First-principles data

We ran PBEsol on an Ir-on-Pt substitution in CoPtCu2 intermetallic in P4mm (1/8 substitution) and found that its near-Fermi-level density of states (DOS, window half-width ≈ 0.4 eV) is 0.812 states/eV per atom, its spin polarization around the Fermi energy is -39.75 %, its net spin magnetisation per cell is 15.22 μ_B and its maximum local spin moment is 1.698 μ_B.
When a neutral Ge self-interstitial in lanthanum nickel gallium germanide La2Ni3GaGe4 in P-4m2 (periodic cell with 30 atoms) is calculated with GAM, the near-Fermi-level density of states (DOS, window half-width ≈ 0.4 eV) is 0.410 states/eV per atom.
We ran r2SCAN on a neutral Ni-on-Al antisite in NiAgAl2 in P4/mmm (32-atom cell) and found that its near-Fermi-level density of states (DOS, window half-width ≈ 0.4 eV) is 0.323 states/eV per atom.
We ran HSE06 on a neutral Mg-on-Pt antisite in MgPt2Ga in P4/mmm (32-atom cell) and found that its near-Fermi-level density of states (DOS, window half-width ≈ 0.4 eV) is 0.233 states/eV per atom.
We ran r2SCAN on Zr4SnC2Sb in Amm2 and found that its near-Fermi-level density of states (DOS, window half-width ≈ 0.4 eV) is 0.420 states/eV per atom.
When a neutral Sc vacancy in Sc2PdCu in P4/mmm (32-atom cell) is calculated with HSE06, the near-Fermi-level density of states (DOS, window half-width ≈ 0.4 eV) is 0.551 states/eV per atom.
We ran r2SCAN on Ti4Zn in I4/mmm and found that its near-Fermi-level density of states (DOS, window half-width ≈ 0.4 eV) is 1.146 states/eV per atom.
When Ta8PdIr23 intermetallic in P4/mmm is calculated with rev-vdW-DF2, the near-Fermi-level density of states (DOS, window half-width ≈ 0.4 eV) is 0.394 states/eV per atom.